Simulation summary

With PBEsol + Landauer transport, we obtain for the Σ5 (210)[001] symmetric tilt GB in CsCl-type NiAl with Ti on Ni sites (boundary loaded with 1.36 solute atoms per nm²) (remark: the same calculation in r2SCAN missed its lab check on pure metals' clean boundaries; may not be converged) a specific resistance added to the clean boundary's of 0.336 fΩ m², a specific resistance of 1.12 fΩ m², a mean electron reflection probability of 53.4 % and a Landauer conductance per area of 0.4770 ×10¹⁵ S/m².